compound & system & method & remark & result \\
\hline
heterostructure with two bcc Mo(110) leads separated by an hcp Ti(0001) spacer 7 atomic layers thick & listed bottom to top, 15:14:15 surface-cell match, strain ≤ 0.9%, close-packed rows parallel & DFT (r2SCAN) & an idealized interface & interfacial separation between Ti and the overlying Mo 2.27 angstrom; shortest Ti–Mo bond length at the upper Ti/Mo interface 2.65 angstrom \\
bcc Mo(001) / 4 atomic planes of rock-salt TiN(001) / bcc Mo(001) junction & bottom → top, ε$_{max}$ = 2.6%, close-packed rows ∥ & DFT (r2SCAN) & an idealized interface & interplanar separation across the lower Mo/TiN interface 2.00 angstrom; nearest-neighbor Mo-N distance (shortest) across the lower TiN/Mo interface 2.05 angstrom; nearest-neighbor Mo-Ti distance (shortest) across the lower TiN/Mo interface 2.92 angstrom \\